DFT results

Sr2CuO2Br2 in I4/mmm, (100) surface, 10.0 Å film / PBE / work function 3.73 eV
Ru, (111) film, about 11 Å thick, with Ir for the outermost Ru / PBEsol / work function 5.41 eV
BaSi2 in P6/mmm, (11-20) surface, 8.2 Å film / PBEsol / work function 3.21 eV
ZrTiS₂ in #99, (110) slab, slab thickness = 9.8 Å / PBEsol / work function 3.33 eV
WSiGe in Pmmn, (010) surface, 4.0 Å film / r²SCAN / work function 4.55 eV
PtTe in #166, sheet, 2 ML / LDA / work function 4.76 eV
Nb₂Mo₃ in #12, (100) slab, slab thickness = 13.0 Å / r2SCAN+rVV10 / work function 4.10 eV
NiAl₂ in #71, (001) slab, slab thickness = 4.0 Å / r²SCAN / work function 4.20 eV